crystal & case & functional & remark & result \\
\hline
amorphous In-Ga-Zn oxide (In:Ga:Zn = 5:1:3) & Zn atom (with a share of the trapped electrons; neighbours O at 1.95, 1.99 and 2.05 Å; nearest metal In at 2.54 Å; 4.71 Å from the defect) at interstitial H (charge -1; as a hydroxyl; nearest metals Zn at 2.3 Å, In at 2.6 Å, Ga at 2.8 Å, In at 2.9 Å and Zn at 3.0 Å) & r2SCAN & not checked against measurements; a learned potential made the glass; it may ionize in a larger cell; metals trap two of the electrons, and in HSE06 such forms are almost never as stable as charge +1; without the cell's charged background, about 0.2 eV higher per unit of positive charge; with the core hole its sign may differ & Zn 1s XPS binding energy shift (initial-state approximation) referenced to the mean of all Zn sites in the defect-free film 0.56 eV; Zn 1s binding energy shift without final-state effects, relative to the same atom in the absence of the defect 0.60 eV \\
orthorhombic (Pca2_1) ZrO$_2$(111) ferroelectric capacitor with Ru(0001) electrodes at zero bias & 6 cation planes thick, hcp Ru strained to fit the film, abrupt single-domain model, polarization counted from cubic fluorite, with 1 O removed for each outermost cation at its top interface, polarized toward the top interface & r2SCAN+rVV10 & the same calculation in HSE06 missed its lab check & electron injection barrier at the electrode from which the polarization points away 1.52 eV; n-type SBH (polarization into the interface) 1.19 eV; hole injection barrier at the electrode from which the polarization points away 2.85 eV; hole Schottky barrier height with polarization pointing toward the interface 3.17 eV \\